Simulation summary

Crystal  Space group  Theory  G-modulus [GPa]  Elastic modulus [GPa]
SrPtIn4  Cmcm  r²SCAN+rVV10  32  83